First-principles data

- [SnCl6]²⁻ dianion in the aqueous phase, octahedrally coordinated, singlet spin state: B3LYP-D4/C-PCM with no outer waters bond length from Sn to Cl 2.492 Å